DFT results

At the HSE06 level, tetragonal ordered Al<sub>0.5</sub>Ga<sub>0.5</sub>Ni<sub>3</sub> (P4/mmm) (remark: doubtful: it includes the strain energy of another functional's geometry) shows a formation energy of -0.40 eV atom⁻¹.